Crystal & Symmetry & System & Functional & Remark & Result \\
\hline
K$_4$Ta$_3$BiO$_{12}$ & Im$\bar{3}$m, No. 229 & Ti-on-Ta substitution, on 1 of 6 sublattice sites & DFT-r2SCAN & doubtful & net spin magnetisation per cell 0.332 μB; largest on-site spin moment 0.027 μB \\
RbLaSiC$_4$N$_8$ & I$\bar{4}$, No. 82 & neutral C-site vacancy, 30-site supercell & DFT-r2SCAN & - & net spin magnetisation per cell 2 μB; largest on-site spin moment 0.674 μB \\
Cs2CdS2 & Ibam & Ga substituting for Cd, 1 in 6 & DFT-PBEsol & doubtful: the moment doesn't fit the electron count, so bands are partly filled on this k-mesh & net spin magnetisation per cell 0.889 μB; largest on-site spin moment 0.189 μB \\
Na2LiRhH6 & Fm-3m & neutral Li vacancy, 40-atom cell & WC & - & net spin magnetisation per cell 1 μB; largest on-site spin moment 0.067 μB \\
CuSO4 & - & N substituting for O (1-fold site) in a sheet, 1 in 16 & DFT-r2SCAN & not the ground state & net spin magnetisation per cell 3 μB; largest on-site spin moment 0.631 μB \\
lithium niobite (LiNbO$_2$) & - & Pd-on-Nb substitution, on 1 of 8 sublattice sites & vdW-DF-cx & - & net spin magnetisation per cell 0.988 μB; largest on-site spin moment 0.172 μB \\
K$_3$AlO$_3$ & C2/m, No. 12 & Cd-on-Al substitution, on 1 of 4 sublattice sites & HLE17 & - & net spin magnetisation per cell 1 μB; largest on-site spin moment 0.422 μB \\
KLi2Sb & R3m & Te substituting for Sb, 1 in 8 & DFT-PBEsol & doubtful & net spin magnetisation per cell 0.092 μB; largest on-site spin moment 0.001 μB \\
α-As2Te3 & C2/m & Cr substituting for Te (site 3 of 3), 1 in 18 & DFT-PBEsol & doubtful: the moment doesn't fit the electron count, so bands are partly filled on this k-mesh & net spin magnetisation per cell 2.913 μB; largest on-site spin moment 3.219 μB \\
GaS & R$\bar{3}$m, No. 166 & Ru-on-S substitution, on 1 of 14 sublattice sites & rVV10 & doubtful: the cell isn't fully relaxed & net spin magnetisation per cell 2 μB; largest on-site spin moment 1.411 μB \\
K2PtBr4 & P4/mmm & Te substituting for Br, 1 in 16 & r2SCAN+D3(BJ) & - & net spin magnetisation per cell 1 μB \\
HfS$_2$ & I4$_1$/amd, No. 141 & As-on-S substitution, on 1 of 16 sublattice sites & DFT-r2SCAN & doubtful & net spin magnetisation per cell 0.444 μB; largest on-site spin moment 0.145 μB \\